Computed values

* reduced-density amorphous InGaZnO₄ (ρ = 5.24 g cm⁻³), Zn atom (bonded to 4 O; 3.42 Å from the defect) at an O vacancy (charge +2; the missing O was bonded to 2 Ga and 1 Zn; nearest metals Ga at 2.3 Å, Ga at 2.8 Å, Zn at 3.4 Å and In at 4.0 Å): r2SCAN meta-GGA (remark: such values missed their lab check; a learned potential made the glass) ⁶⁷Zn quadrupole coupling constant (C_Q) 24.3 MHz, electric field gradient asymmetry parameter 0.41